Simulation summary

Ta4ZrVN6 (P-6), on the lattice of Ta4NbVN6; PBEsol; ρ(300 K): 18.8 uOhm cm
MgLaNi$_2$Sb$_2$ (P$\bar{3}$m1, trigonal); HSE06; volume per atom: 20.0 A^3/atom
Ta$_2$NbN$_3$ (P$\bar{6}$2c, hexagonal); OFR2; formation energy: -1.40 eV per atom
Sn$_3$S$_2$Se$_2$Te$_2$ (P3m1, trigonal); r²SCAN+rVV10; formation energy: -0.34 eV per atom